Crystal & Space group & System & Functional & Result \\
\hline
tetragonal Ba$_{3}$PtO$_{4}$ & No. 139 & -0.5% biaxial strain in the (001) plane & r2SCAN meta-GGA & strain component in the direction normal to (001) 0.279 % \\
Sn4SiGe5 & Imm2 & -3% biaxial strain in the (010) plane & vdW-DF3-opt1 & mean density of states in a window of roughly ±0.2 eV centred on E$_{F}$ 0.100 states/eV per atom \\